Calculated properties

In₃TiSn₂O₆ (space group C2/m) by r²SCAN => mean bond length at the Sn site for 2-fold coordination 2.280 Å, mean bond length at the Ti site for 2-fold coordination 1.977 Å
Ir₂SnPb₇ (space group Cm) by r²SCAN => mean bond length at the Sn site for 2-fold coordination 2.715 Å, mean bond length at the Pb site for 2-fold coordination 2.889 Å